Computed values

Al₅InGa₂Sb₂As₆ (Pm, No. 6), ε_[010] = +2%, uniaxial; PBEsol; cell volume per atom 25.2 Å³/atom
Hf₃TiN₄ (R3̄m, No. 166), +3% biaxial (0001) strain at constant perpendicular cell length; r2SCAN; density of states within about 0.2 eV of the Fermi energy 0.334 states/eV per atom; E(ε) − E(0) 36.81 meV/atom; average in-plane stress (tensile positive) 17.11 GPa